When Ba2Bi2O5 in P2_1/c, monoclinic is calculated with DFT (r2SCAN), the highest polar longitudinal frequency is 625 cm-1.
We ran r²SCAN and r²SCAN+rVV10 on SrPS4 in P-1 and found that its highest polar longitudinal frequency is 637 cm-1.
When KY(TeO3)2 in Pnma is calculated with DFT (r2SCAN), the highest polar longitudinal frequency is 821 cm-1.
When La3AuSiS7 in P63 is calculated with DFT (r2SCAN), the highest polar longitudinal frequency is 554 cm-1.
We ran r²SCAN+U and HSE06 on Cr3W(PO4)6 in P1 and found that its highest polar longitudinal frequency is 1251 cm-1.
We ran r²SCAN+U+rVV10 and HSE06 on CsCrCl3 (cesium chromium trichloride) in C2/c, monoclinic and found that its highest polar longitudinal frequency is 332 cm-1.
We ran r²SCAN and HSE06 on BaRhSbO6 in P312, trigonal and found that its highest polar longitudinal frequency is 680 cm-1.
We ran DFT (r2SCAN) on Ag5AuF8 in I-4, tetragonal and found that its highest polar longitudinal frequency is 544 cm-1.
We ran r²SCAN and r²SCAN+rVV10 on SbSe2 in C2/m and found that its highest polar longitudinal frequency is 236 cm-1.
We ran DFT (r2SCAN) on SrTiSi3O9 in P-6c2, hexagonal and found that its highest polar longitudinal frequency is 1120 cm-1.
When Cs2MnSe2 in Ibam, orthorhombic is calculated with r²SCAN+rVV10 and HSE06, the highest polar longitudinal frequency is 234 cm-1.
When vacancy-ordered double perovskite potassium hexachloropalladate in Fm-3m, cubic is calculated with DFT (r2SCAN) (remark: has imaginary modes), the highest polar longitudinal frequency is 355 cm-1.
When BaSr2Y6O12 in P-6, hexagonal is calculated with DFT (r2SCAN), the highest polar longitudinal frequency is 614 cm-1.
When RuSbAs in Pmn2_1, orthorhombic is calculated with DFT (r2SCAN), the highest polar longitudinal frequency is 298 cm-1.
We ran DFT (r2SCAN) on YF3 (yttrium trifluoride) in Cmcm, orthorhombic and found that its highest polar longitudinal frequency is 506 cm-1.
When LaAuO2 in Immm is calculated with DFT (r2SCAN), the highest polar longitudinal frequency is 670 cm-1.